crystal & symmetry & system & method & result \\
\hline
cadmium metagermanate & C2/c & - & AMSET without the carriers' screening of phonons (r2SCAN's bands fitted to HSE06's, with spin-orbit coupling) & n-type carrier mobility at 900 K computed with AMSET 13 cm² V⁻¹ s⁻¹; maximum n-type power factor at 900 K (AMSET) 2.5 μW/(cm K²); AMSET-predicted Seebeck coefficient α at 900 K for 10¹⁹ cm⁻³ electron doping -280 μV/K; maximum n-type thermoelectric figure of merit at 900 K for an assumed κL 0.19; electron drift mobility along the second-best axis at T = 900 K from AMSET 13 cm² V⁻¹ s⁻¹; polar optical phonon scattering rate of electrons in the pure crystal at 900 K 419.8 per ps \\
RbInTe2 & I4/mcm & - & AMSET without the carriers' screening of phonons (r2SCAN's bands fitted to HSE06's, with spin-orbit coupling) & n-type carrier mobility at 900 K computed with AMSET 20 cm² V⁻¹ s⁻¹; maximum n-type power factor at 900 K (AMSET) 9.2 μW/(cm K²); AMSET-predicted Seebeck coefficient α at 900 K for 10¹⁹ cm⁻³ electron doping -363 μV/K; maximum n-type thermoelectric figure of merit at 900 K for an assumed κL 0.57; electron drift mobility along the second-best axis at T = 900 K from AMSET 17 cm² V⁻¹ s⁻¹; polar optical phonon scattering rate of electrons in the pure crystal at 900 K 228.1 per ps \\
La3GaO6 & Cmc21 & temperature: 900, carriers: electrons, doping: 19 & AMSET, without screening, in r2SCAN with spin-orbit coupling & n-type carrier mobility at 900 K computed with AMSET 2 cm² V⁻¹ s⁻¹; AMSET-predicted Seebeck coefficient α at 900 K for 10¹⁹ cm⁻³ electron doping -373 μV/K; maximum n-type power factor at 900 K (AMSET) 0.7 μW/(cm K²) \\
BaMgO2 & P3121 & - & AMSET without the carriers' screening of phonons (r2SCAN's bands fitted to HSE06's, with spin-orbit coupling) & n-type carrier mobility at 900 K computed with AMSET 5 cm² V⁻¹ s⁻¹; maximum n-type power factor at 900 K (AMSET) 1.9 μW/(cm K²); AMSET-predicted Seebeck coefficient α at 900 K for 10¹⁹ cm⁻³ electron doping -327 μV/K; maximum n-type thermoelectric figure of merit at 900 K for an assumed κL 0.15; electron drift mobility along the second-best axis at T = 900 K from AMSET 5 cm² V⁻¹ s⁻¹; polar optical phonon scattering rate of electrons in the pure crystal at 900 K 642.1 per ps \\
columbite-type magnesium metavanadate & - & - & AMSET without the carriers' screening of phonons (r2SCAN's bands fitted to HSE06's, with spin-orbit coupling) & n-type carrier mobility at 900 K computed with AMSET 0.0 cm² V⁻¹ s⁻¹; maximum n-type power factor at 900 K (AMSET) 1.1 μW/(cm K²); AMSET-predicted Seebeck coefficient α at 900 K for 10¹⁹ cm⁻³ electron doping -628 μV/K; maximum n-type thermoelectric figure of merit at 900 K for an assumed κL 0.10; electron drift mobility along the second-best axis at T = 900 K from AMSET 0.0 cm² V⁻¹ s⁻¹; polar optical phonon scattering rate of electrons in the pure crystal at 900 K 936.9 per ps \\
gallium monoxide & Imm2 & - & AMSET without the carriers' screening of phonons (r2SCAN's bands fitted to HSE06's, with spin-orbit coupling) & n-type carrier mobility at 900 K computed with AMSET 22 cm² V⁻¹ s⁻¹; maximum n-type power factor at 900 K (AMSET) 3.3 μW/(cm K²); AMSET-predicted Seebeck coefficient α at 900 K for 10¹⁹ cm⁻³ electron doping -270 μV/K; maximum n-type thermoelectric figure of merit at 900 K for an assumed κL 0.24; electron drift mobility along the second-best axis at T = 900 K from AMSET 19 cm² V⁻¹ s⁻¹; polar optical phonon scattering rate of electrons in the pure crystal at 900 K 243.1 per ps \\